Hg2Zn2Se2TeS (space group P3m1), 2 + 2 superlattice
functional: PET-OMat-S+D3(BJ) (machine-learned potential)
formation energy: -0.34 eV/atom